* TiAl on Si(111): r²SCAN interface energy 0.32 J/m²